DFT results

DFT-HSE06 predicts that Zn incorporated on the Ga sublattice in wurtzite gallium nitride in P6_3mc (charge 0, spin 1/2, about Cs symmetry, nucleus: Ga with 4 N at 1.93 to 1.95 Å, 1.94 Å from the atom with the most spin, mean of 2 alike) (remark: the isotropic part lacks core polarization) has a ⁶⁹Ga principal hyperfine coupling constant (smallest in magnitude) of -87.5 MHz, a middle principal value of A(⁶⁹Ga) by magnitude of -93.2 MHz and a principal value of A(⁶⁹Ga) with the greatest magnitude of -94.0 MHz.
r²SCAN + transition-state theory with r²SCAN vibrations predicts that cubic rhodium in Fm-3m (remark: this method missed its lab check on diffusion in compounds, but not in pure metals) has an activation energy for net-transport (not tracer) diffusion of Rh at 300 °C of 3.70 eV, a log10 D_Rh (cm²/s) at 100 °C, net transport, not tracer of -49.7, a log10 D_Rh (cm²/s) at 300 °C, net transport, not tracer of -32.3, a log10 D_Rh (cm²/s) at 400 °C, net transport, not tracer of -27.4, a diffusion prefactor D0 for net transport of rhodium, not tracer of 2 cm²/s and a diffusion activation volume of Rh, net mass transport rather than tracer of 0.86 atomic volumes.
ωB97M-V//ωB97X-D3(BJ) predicts that the gas-phase dissociative electron attachment e⁻ + AlH(OH) → Al(OH) + H⁻ (remark: not checked against measurements) has a thermodynamic threshold energy at 0 K of 0.54 eV.
ωB97M-V/C-PCM//B3LYP-D4 gives Ti-N scission by HCl at an oxidized Ti nitride surface (aqueous, cluster model Ti(OH)3-NH2) (3 additional explicit water molecules, 1 M preassociated etchant, incoming ligand binds to the metal first) (remark: this method missed its lab check; the change with temperature is unreliable; a lower path may exist; the metal has fewer neighbors than in many solids, so may react far more easily than its film; the metal may hold too few waters; ωB97M-V's barriers on metals are below measured ones) a log10(k_Eyring/s⁻¹) per bond at 80 °C with 1 mol/L pre-associated etchant of -3.9.
HISS + one-dimensional multiphonon theory with HSE06 coupling predicts that Se incorporated on the O sublattice in baddeleyite-type hafnium oxide (O site type: 4 × Hf at mean 2.20 Å, spin polarization 0 μB at q = +4 and 1 μB at q = +3, metastable minimum used for q = +3) (remark: it has rearranged away from the named sites; one charge is never the lowest (negative U); an unsure charge correction; the host also self-traps holes; the repulsion is overstated; depends on where the coupling is taken; such values missed their lab check badly, and real capture can be far faster) has a σp(T = 300 K) for direct multiphonon capture of a hole at a defect of charge +3 of 1.5e-23 cm².
DFT (LDA) predicts that tetragonal (P42/nmc) ZrO2 with Sc on 3.12% of the cation sites and Ta on 3.12% of the cation sites (stress-free, one quasi-random Zr30ScTaO64 cell) (remark: the same calculation in r2SCAN+rVV10 missed its lab check; functionals disagree widely) has a mean static dielectric constant at fixed strain of 44.2, a smallest principal component of the clamped static dielectric tensor of 20.7, an intermediate principal component of the static permittivity tensor (clamped) of 55.6 and a maximum principal value of the clamped static dielectric tensor (constant strain) of 56.2.
B2GP-PLYP-D3(BJ)//ωB97X-D3(BJ) gives the gas-phase DEA reaction Si(O)H + e⁻ → SiH⁻ + O (remark: not checked against measurements) a thermodynamic threshold energy at 0 K of 4.87 eV.
DFT-r2SCAN predicts that the O_i–O_i defect pair in cubic cobalt in Fm-3m (cell with 108 lattice sites, solute–solute distance 3.66 Å, 1 bridging host atom, both O atoms 6-fold coordinated to Co) has a relaxation volume difference ΔΩ_rel (pair minus sum of isolated defects) of -0.2 Å³, a maximum host-atom displacement of 0.24 Å, a net Bader charge of oxygen of -1.15 e and a shortest oxygen-cobalt distance of 1.83 Å.